DFT results

crystal & symmetry & theory & interband ε2 (0.5 eV) & interband ε2 (0.75 eV) & interband ε2 (1 eV) & interband ε2 (1.25 eV) & interband ε2 (1.5 eV) & interband ε2 (2 eV) \\
\hline
SrLa2Ni & R3m & r2SCAN & 60 & 44 & 32 & 24 & 18 & 11 \\